Calculated properties

formula, case, theory, remark, result
"Sn(NMe2)4 adsorbed on θ-TaN(0001), with a full layer of NH in the places of the next N", "molecular adsorption, coverage 1.12 nm⁻²", r2SCAN+rVV10, an idealized termination, "length of the shortest N-H···N H-bond, measured from the surface H atom to the acceptor 2.36 angstrom; largest adsorption-induced change in Sn-N bond length 0.021 angstrom"
"EtSH adsorbed on hydroxylated α-Al2O3(0001), with 5.1 terminal OH and 5.1 bridging OH per nm²", "molecular adsorption, coverage 0.73 nm⁻²", r2SCAN+rVV10, -, d_min(H···O) for S-H···O hydrogen bonds donated by the adsorbate 1.94 angstrom; largest adsorption-induced change in S-H bond length 0.017 angstrom
adsorbed OH on rutile GeO₂(110) after fluorination to 5.6 terminal plus 5.6 bridging F per nm², "molecular adsorption, coverage 0.93 nm⁻²", r2SCAN+rVV10, -, d_min(H···F) for O-H···F hydrogen bonds donated by the adsorbate 2.16 angstrom; largest adsorption-induced change in O-H bond length 0.003 angstrom
"MeOH adsorbed on AlN(0001), with OH on three in four of the top Al atoms and H2O on the rest", "molecular adsorption, coverage 1.00 nm⁻²", r2SCAN+rVV10, "the slab has an unscreened polarization field; the surface is metastable, as it has a lower form", "length of the shortest O-H···O H-bond, measured from the surface H atom to the acceptor 1.44 angstrom; largest adsorption-induced change in O-H bond length 0.058 angstrom; largest adsorption-induced change in C-O bond length 0.007 angstrom; largest adsorption-induced change in C-H bond length -0.003 angstrom"
"Ta(NtBu)(NEt2)3 adsorbed on Ge(100)-(2×1), with one OH and one H on each dimer, and every OH on the same side of the row", "molecular adsorption, coverage 0.39 nm⁻²", r2SCAN+rVV10, "at best metastable, as a reacted form is lower in r2SCAN+rVV10", "closest H···N hydrogen-bonding contact, surface O-H as donor 1.80 angstrom; largest adsorption-induced change in Ta-N bond length 0.027 angstrom; largest adsorption-induced change in C-N bond length 0.012 angstrom"